{"formula": "InFeF₆", "sg": "P1̄", "case": "-1% [112̄0] uniaxial strain", "xc": "PBEsol", "frequency of the highest optical mode at Γ in the computed cell [cm⁻¹]": 591.5, "maximum spin magnetic moment on a single atom [Bohr magnetons]": 4.039, "E(ε) − E(0) [meV/atom]": 0.116, "uniaxial tensile stress (negative in compression) [GPa]": -0.271}